Simulation summary

We ran r²SCAN+rVV10 on the reaction Hf(CH3)* + 3 Cl* → Hf vacancy + HfCl3(CH3)(g) at a top Hf atom (originally bonded to 4 O and 3 Cl) on Cl-covered monoclinic HfO₂(-111), 9.2 Cl atoms/nm² (surface area of 1.31 nm² per cell) (remark: not checked against measurements; includes the strain of a crowded layer; may include a rearrangement of the surface) and found that its energy cost of releasing the etch product from the surface into the gas phase is 1.67 eV.
When the reaction Al(hfac)* + 2 F* → Al vacancy + AlF2(hfac)(g) at a top Al atom (originally bonded to 3 O and 3 F) on fluorinated α-Al₂O₃ (0001) surface with an F coverage of 15.3 nm⁻² (surface area of 1.37 nm² per cell) is calculated with ωB97M-V//r²SCAN+rVV10 (remark: not checked against measurements; a state may be metastable), the energy cost of releasing the etch product from the surface into the gas phase is 2.35 eV.
When the reaction Al* + 3 F* → AlF3(g) at the added Al atom (originally bonded to 5 F) on AlF₃/α-AlF₃(01-12) with one AlF₃ unit added (surface area of 1.92 nm² per cell) is calculated with RPBE//r²SCAN+rVV10 (remark: not checked against measurements), the energy cost of releasing the etch product from the surface into the gas phase is 1.82 eV.